According to r2SCAN+rVV10, a (019)-oriented surface of Mn2 N9 Ni2 Th5 [Immm] has a surface energy of 1.8 J/m².
At the r2SCAN level, a (312)-oriented surface of tetragonal Mo2B shows a surface energy of 3.2 J/m².
At the r2SCAN level, the (210) surface of NiIr [Pnma] shows a surface energy of 2.4 J/m².
At the r2SCAN level, a (110)-oriented surface of Mo2 Nb1 O6 [P4_2/mnm] shows a surface energy of 1.2 J/m².
According to r2SCAN, a (100)-oriented surface of Mn1 Pd15 S16 [C2/m] has a surface energy of 0.9 J/m².
At the r2SCAN level, a (10-1)-oriented surface of Cd1 O4 U1 [P2_1/c] shows a surface energy of 0.9 J/m².
At the r2SCAN level, a (201)-oriented surface of Ga4 N5 Rh1 [P-4m2] shows a surface energy of 1.8 J/m².
According to r2SCAN, a (001)-oriented surface of Ge2 Ir2 La1 [I4/mmm] has a surface energy of 1.1 J/m².
At the r2SCAN level, a (110)-oriented surface of Be3 Te5 Zn2 [Cmc2_1] shows a surface energy of 0.3 J/m².
At the r2SCAN+rVV10 level, a (061)-oriented surface of Br1 In1 Pb2 Te2 [Cmcm] shows a surface energy of 0.3 J/m².
According to r2SCAN, a (10-14)-oriented surface of N2 Ni1 W1 [P6_3/mmc] has a surface energy of 2.3 J/m².
According to r2SCAN, a (11-1)-oriented surface of La4 O7 Sr1 [C2/m] has a surface energy of 0.8 J/m².